Rb<sub>2</sub>AuCuSe<sub>2</sub> [C2/m, no. 12], +1% [100] uniaxial strain by GGA-PBEsol => static dielectric constant 8.6
trirutile zinc tantalate, -1.5% [001] uniaxial strain by GGA-PBEsol => static dielectric constant 38.3 [measured: unstrained ZnTa2O6 (Pbcn): static permittivity 38 (ceramic, 298 K)]